| Formula | Space group | Theory | Result |
|---|---|---|---|
| Zr2CuAl | No. 38 | DFT (r2SCAN) | magnitude of e²qQ/h at the Al site 10.0 MHz; highest Al NQR frequency 3.00 MHz |
| NbNiRhPt | No. 119 | DFT (r2SCAN) | magnitude of e²qQ/h at the Ni site 19.2 MHz; highest Ni NQR frequency 9.59 MHz; V_zz at the Rh nucleus 3.23 ×10²¹ V/m²; η_Q(Rh) 0.00 |